Computed values

crystal & space group & system & functional & remark & surface energy [J/m²] \\
\hline
Al1 Ga2 P3(3 3 $\bar{1}$) slab & No. 9 & - & r2SCAN & - & 0.96 \\
As4 C6 Zr9(0001) slab & No. 164 & - & r2SCAN & - & 0.21 \\
Mg5RhPd5Bi & Pmmm & (001) surface & r2SCAN & - & 0.47 \\
As3 Co2 Ge1(0 1 0) slab & No. 4 & - & r2SCAN & - & 1.33 \\
Sr15SiO16 & R3m & (13-41) surface & r2SCAN & may be polar & 0.73 \\
B2 Ta3(1 1 0) slab & No. 127 & - & r2SCAN & - & 3.57 \\
Ir1 Ru2 W1(1 0 1) slab & No. 25 & - & r2SCAN & - & 3.14 \\
Cu1 Mg2 Zn3(2 1 1) slab & No. 212 & - & r2SCAN & - & 1.22 \\
Ba6 Bi3 Ca1 K1 Te3(3$\bar{1}$$\bar{2}$1) slab & No. 146 & - & r2SCAN+rVV10 & - & 0.57 \\
(C$_{16}$H$_{17}$ONSe)(C$_{16}$H$_{17}$O$_2$N) & No. 1 & (0 1 1) face & r2SCAN+D4 & - & 0.09 \\
O16 Sn7 Ti1(1 1 0) slab & No. 71 & - & r2SCAN & - & 1.38 \\
CrSi2 & I4/mmm & (110) surface, no spin & r2SCAN & - & 2.18 \\
Ge4 Ru2 Sm3(3 1 $\bar{1}$) slab & No. 12 & - & r2SCAN & - & 1.23 \\
As1 Bi1 O6 Si1(2$\bar{1}$$\bar{1}$2) slab & No. 149 & - & r2SCAN & - & 0.97 \\
Bi1 Se1(0001) slab & No. 166 & - & r2SCAN+D4 & - & 0.14 \\
C1 N3 Ta4(0 0 1) slab & No. 42 & - & r2SCAN & - & 2.78 \\